r²SCAN gives a dilute Al solute in Mg2Pt (#140) (remark: it replaces Mg) a solution enthalpy at the solid solubility limit of 0.56 eV and a volume difference relative to the pure host of -4.5 Å³ per solute atom.
HSE06 predicts that the Si-vacancy pair (Si_B–V_B) in BN (#216) (remark: v_B(-3) may not be converged) has a binding energy E_b (energy released on pairing) for n-type limit, E_F = E_c of 2.50 eV.
r²SCAN predicts that a neutral Si vacancy in Y4TiSi2O9F6 (Cmcm) (Si-rich) has a ΔM_net of 0.0 μ_B.
r2SCAN with HSE06 band edges gives Cl substituting for O (Cl_O) in lithiowodginite (LiTa3O8) (Wyckoff site 8f, x = 0.15, y = 0.05, z = 0.06, optimal growth conditions for forming this defect) a defect formation energy E^f for a mid-gap Fermi level of -0.17 eV.
DD-RSH-CAM gives the O vacancy (V_O) in RbTmP4O12 (#14) (site multiplicity 4, Wyckoff letter e, coordinates 0.16 0.71 0.1) (remark: 4f levels left out) a transition level ε(2+/+) measured from the VBM of 3.55 eV, a transition level ε(2+/+) measured down from the CBM of 6.75 eV, a transition level ε(+/0) measured from the VBM of 3.93 eV, a transition level ε(+/0) measured down from the CBM of 6.37 eV, a transition level ε(0/-) measured from the VBM of 8.48 eV and a transition level ε(0/-) measured down from the CBM of 1.81 eV.
HSE06 gives the (10-11) surface plane of CaCd2P2 (#164) (Cd termination above P, from the bulk band edges) a valence band maximum below the vacuum level of 4.25 eV.
RPA+ on HSE06's orbitals gives O migration by the vacancy mechanism in In2O3 (bixbyite, charge +2) (remark: not checked against measurements) a migration energy for a nearest-neighbour jump of 2.81 Å of 0.87 eV.
HSE06 gives a random alloy of Ba2Sn0.889Zr0.111O4 (#139) a computed electronic band gap of 4.52 eV.
HSE06 gives the Se vacancy (V_Se) in kesterite-type Ag2ZnGeSe4 (remark: further charges may be stable) a transition level ε(2+/0) measured from the VBM of 0.38 eV and a transition level ε(2+/0) measured down from the CBM of 0.88 eV.
r²SCAN predicts that a dilute Sn solute in half-Heusler NiZnSb (remark: it replaces Sb) has a solution enthalpy at the solid solubility limit of 0.09 eV and a volume difference relative to the pure host of -0.1 Å³ per solute atom.
r2SCAN+rVV10 with HSE06 band edges predicts that interstitial Li in PtS2 (R-3m) (in the growth that favours it most) (remark: further charges may be stable) has a defect formation energy E^f for a mid-gap Fermi level of 0.24 eV.
r²SCAN predicts that the (110) surface of CuBC4N4 (P-43m) (ending in N over C, from the bulk band edges) has a valence band maximum below the vacuum level of 7.35 eV.